Formula; Symmetry; System; Functional; Remark; Result
demicheleite-(Br) (bismuth sulfobromide); -; Se_S center, substitution level 1/8; PBE+D3(BJ); -; substitution energy 0.25 eV
orthorhombic TiVO4; Cmmm, No. 65; -; LDA; -; "density of states within about 0.2 eV of the Fermi level 0.477 states/eV per atom; spin polarisation near the Fermi level 81.18 %; largest spin moment on one atom 0.674 μB"
orthorhombic RuPt; Pmn21, No. 31; (100) face, film 6.8 angstroms in thickness; r2SCAN; -; density of states within about 0.2 eV of the Fermi level 1.385 states/eV per atom
rhombohedral GaAlPSb; R3m, No. 160; (11-20) face, film 8.2 angstroms in thickness; revPBE; doubtful: it includes the strain energy of another functional's geometry; surface energy 0.39 J/m2
orthorhombic AgLiS; Cmcm, No. 63; (100) face, film 4.5 angstroms in thickness; PBE+D3(BJ); -; theoretical band gap 2.38 eV
LiMg2; P-3m1; -; PET-OMAD-S (machine-learned potential); -; volume 21.6 Å³/atom
Fe3Si; Fm-3m; (110) surface, 5.9 Å film; PBE; -; work function 4.77 eV
GeSb2Se4; R3m; sheet, 2 layers; rev-vdW-DF2; -; "mean distance to the nearest neighbour 2.788 Å; height between the outermost atoms 23.55 Å; mean spacing of the layers 13.10 Å"
triclinic Cd6ZnHgSe8; P1, No. 1; -; Stillinger-Weber (force field); -; "shear modulus (Hill average) 29.60 GPa; Young's modulus (Hill average) 75.33 GPa; highest zone-centre vibration of the computed cell 297.8 cm⁻¹; energy of mixing from Cd3ZnSe4 and Cd3HgSe4 in the Pc structure 0.181 meV/atom; Poisson's ratio (Hill average) 0.272; longitudinal speed of sound in a polycrystal 3.963 km/s"
trigonal ordered Cs0.5Rb0.5Cl; P-3m1, No. 164; -; HSE06@PBE; -; theoretical smallest direct gap 6.320 eV
In2GaAl2As5; Cm; neutral As vacancy (next to 3 Ga and 1 In), 30-atom cell; PBEsol; -; "mean outward shift of the defect site's first shell of neighbours -0.236 Å; largest shift of a host atom 1.071 Å"
Hf2CSn MAX phase; -; -; r2SCAN; doubtful; density of states within about 0.4 eV of the Fermi level 0.345 states/eV per atom